Crystal & Symmetry & System & Functional & Remark & Result \\
\hline
InN(0001)-2×2, N adatom structure, H-covered & - & reaction CH3(g) + H* → CH4(g) (abstraction by a radical) at a surface N adatom, 1.30 nm² cell & rev-vdW-DF2//r²SCAN+rVV10 & not checked against measurements; an electron probably moves on adsorption; the surface has already gained unpaired spins & precursor-state adsorption energy before reaction (negative = bound) -0.81 eV \\
rutile TiO2 & P42/mnm & Co on Ti's site, with the pure elements as reservoirs & HSE06 & not converged with the cell's size; a hybrid suits this metal reservoir poorly; not checked against measurements & E$_{f}$(q = -3, E$_{F}$ = E$_{VBM}$) 12.45 eV \\
a C dangling bond (backed by three Si, a C adatom over a second-layer C) with added SH near the interface of SiO2 on the polar faces of 4H-SiC & - & 0.4 Å into the amorphous SiO2 from interface 1, the Si face, (0001), of 4H-SiC against SiO2 & TASK & one site in one model; a lower structure may be missing; the passivant also bonds to other atoms; the defect moves or rebonds away from this site; the same calculation in HSE06 missed its lab check & position of the +2/+1 charge transition level relative to the valence-band maximum of 4H-SiC 0.36 eV \\
bare Pd(111) surface & - & reacted trisilylamine (split into H6NSi3 (on Pd) and 3 × H (on Pd)), coverage 0.95 per nm² & r²SCAN on r²SCAN+rVV10 geometries & other products may be lower & work function Φ of the adsorbate/substrate system 4.87 eV \\